Computed values

According to r²SCAN+rVV10, a C atom (in C6H14NSi; bonded to H, N and 2 C; one of 2 alike) of reacted SiH3(NiPr2) (split into C6H14NSi (on Rh) and 3 × H (on Rh)) on bare Rh(111) (coverage 1.01 per nm²) (remark: other products may be lower) has a bonded C–H distance of 1.09 angstrom, a bonded C–N distance of 1.47 angstrom, a bond length d(C-C) of 1.53 angstrom and a z − z(top heavy atom of the adsorbate-free surface) of 4.4 angstrom.

At the a collision-limit estimate on PBE0-D3(BJ) level, the gas-phase reaction Ru(CO)4(PEt3) → Ru(CO)3(PEt3) + CO (remark: not checked against measurements) shows an upper limit of log10 k∞ (k∞ in s⁻¹) at 200 °C of 1.3, an upper limit of log10 k∞ (k∞ in s⁻¹) at 300 °C of 4.3 and an upper limit of log10 k∞ (k∞ in s⁻¹) at 400 °C of 6.3.

According to GGA-PBEsol, BaSnO3 with the perovskite structure ((001) film at -2% biaxial strain, space group I4/mcm, pseudocubic axes a ≤ b) (remark: the same calculation in r2SCAN+rVV10 missed its lab check; r2SCAN+rVV10 missed a lab check of how strain shifts anatase's soft mode) has a frequency of the soft mode polarized along a of 136 cm^-1, a soft-mode frequency along the b axis of 136 cm^-1, a polar soft-mode frequency ω_SM along c of 143 cm^-1, a proportion of the ionic dielectric response along a arising from the soft phonon of 0.27, a fraction of the b-axis ionic permittivity due to the soft mode of 0.27 and a soft-mode fraction of the ionic dielectric tensor component ε_ion,cc of 0.15.

At the r²SCAN+rVV10 level, (1,3-cyclohexadiene)(methylcyclopentadienyl)iridium adsorbed on bare Cu(111) (coverage 0.67 per nm², intact) shows a total Bader charge summed over the adsorbate atoms, net of nuclear charge of 0.06 e and an adsorption-induced work function change of -0.75 eV.